* CsAgTe [C2/m]: DFT-HSE06 calculated band gap 1.6 eV
* CaGd15Ti15SiO48 [P1]: r2SCAN+U calculated band gap 1.1 eV
* LaBiO4 [C2/c]: DFT-HSE06 calculated band gap 2.5 eV
* PbHg10Ge4Te20 [I-4]: DFT-HSE06 calculated band gap 0.6 eV
* Cd8Be3O11 [Cc]: DFT-HSE06 calculated band gap 2.0 eV
* TiTaV2O9I [P4/n]: r2SCAN+rVV10 calculated band gap 1.0 eV
* Li6YN3 [C2/m]: DFT-HSE06 calculated band gap 2.9 eV
* sodium zinc orthosilicate [Pc]: DD-r2SCANH with spin-orbit coupling calculated band gap 7.4 eV
* BaAgO2 [Pnma]: DFT-HSE06 calculated band gap 0.7 eV
* AgCdInSe3 [Cm]: DD-r2SCANH with spin-orbit coupling calculated band gap 0.8 eV
* Sr3(CN2)2Te [Pnnm]: DFT-HSE06 calculated band gap 3.2 eV
* CsAcSiO4 [Pnma]: DFT-HSE06 calculated band gap 6.3 eV